Compound & Case & Method & Remark & Mixing energy relative to isostructural HAlO2 and HAlS2 sheets [meV atom⁻¹] \\
\hline
H2Al2S3O & sheet & PET-OMat-S (machine-learned potential) & doubtful: the cell and its end members may not have kept one structure & 103.1 \\